Computed values

[PBE0-D3(BJ)//ωB97X-D3(BJ)] the gas-phase dissociative ionization e⁻ + W(OH)3 → W(OH)2⁺ + OH + 2 e⁻ (remark: not checked against measurements; a ground state's spin is unsure): thermochemical threshold energy at 0 K = 11.23 eV
[PBE0-D3(BJ)//ωB97X-D3(BJ)] electron-induced dipolar dissociation of gaseous POF2 into F⁻ and POF⁺ (remark: not checked against measurements): thermochemical threshold energy at 0 K = 11.88 eV
[r2SCAN-D4//ωB97X-D3(BJ)] the gas-phase dissociative ionization e⁻ + HfCpH → HfCp⁺ + H + 2 e⁻ (remark: not checked against measurements; a ground state's spin is unsure; a structure keeps a stray imaginary mode): thermochemical threshold energy at 0 K = 9.00 eV
[CCSD(T)//ωB97X-D3(BJ)] gas-phase dissociative ionization e⁻ + Mg(NH2)(NEtMe) → Mg(NEtMe) + NH2⁺ + 2 e⁻ (remark: not checked against measurements): thermochemical threshold energy at 0 K = 14.78 eV
[r2SCAN-D4//ωB97X-D3(BJ)] the gas-phase dissociative ionization e⁻ + ZrI3 → ZrI2 + I⁺ + 2 e⁻ (remark: not checked against measurements; includes a large, rough spin-orbit shift): thermochemical threshold energy at 0 K = 14.12 eV
[r2SCAN-D4//ωB97X-D3(BJ)] the gas-phase dissociative ionization e⁻ + n-C3F7OCH3 → CH3OCF2CFCF3 + F⁺ + 2 e⁻, parent molecule: heptafluoropropyl methyl ether: thermochemical threshold energy at 0 K = 22.36 eV
[PBE0-D3(BJ)//ωB97X-D3(BJ)] CH2⁺ + CN + 2e⁻ fragmentation channel of gas-phase CH2CN under electron impact, parent molecule: cyanomethyl radical (remark: not checked against measurements): thermochemical threshold energy at 0 K = 16.61 eV
[ωB97M-V//ωB97X-D3(BJ)] PdO⁻ formation by electron attachment to gas-phase PdO2 with loss of a neutral oxygen atom (remark: not checked against measurements; a ground state's spin is unsure; spin-contaminated): thermochemical threshold energy at 0 K = 0.88 eV
[r2SCAN-D4//ωB97X-D3(BJ)] electron-induced dipolar dissociation of gaseous PO2F into O⁻ and POF⁺ (remark: not checked against measurements): thermochemical threshold energy at 0 K = 15.03 eV
[B2GP-PLYP-D3(BJ)//ωB97X-D3(BJ)] the gas-phase ion-pair formation e⁻ + MoO(acac)2 → Mo(acac)2⁺ + O⁻ + e⁻, acac: acetylacetonato (remark: not checked against measurements): thermochemical threshold energy at 0 K = 10.75 eV
[B2GP-PLYP-D3(BJ)//ωB97X-D3(BJ)] gas-phase dissociative electron attachment e⁻ + InCl2(StBu) → InCl(StBu) + Cl⁻ (remark: not checked against measurements): thermochemical threshold energy at 0 K = 0.24 eV
[ωB97M-V//ωB97X-D3(BJ)] gas-phase dissociative ionization e⁻ + AlCl2(OPh) → AlCl(OPh)⁺ + Cl + 2 e⁻ (remark: not checked against measurements): thermochemical threshold energy at 0 K = 12.42 eV
[r2SCAN-D4//ωB97X-D3(BJ)] OsS + S⁺ + 2e⁻ channel in the electron ionization of gas-phase OsS2 (remark: not checked against measurements): thermochemical threshold energy at 0 K = 15.84 eV
[ωB97M-V//ωB97X-D3(BJ)] InH2⁻ formation by electron attachment to gas-phase InH2Br with loss of a neutral bromine atom (remark: not checked against measurements): thermochemical threshold energy at 0 K = 2.26 eV
[r2SCAN-D4//ωB97X-D3(BJ)] gas-phase dissociative electron attachment e⁻ + Ni(OH)(Me-amd) → Ni(Me-amd)⁻ (rearranged) + OH, Me-amd: N,N'-dimethylacetamidinato (remark: not checked against measurements; lacks the spin-orbit correction): thermochemical threshold energy at 0 K = 3.56 eV
[PBE0-D3(BJ)//ωB97X-D3(BJ)] gas-phase ion-pair formation e⁻ + Si(iPr)4 → Si(iPr)3⁺ + iPr⁻ + e⁻ (remark: not checked against measurements): thermochemical threshold energy at 0 K = 9.55 eV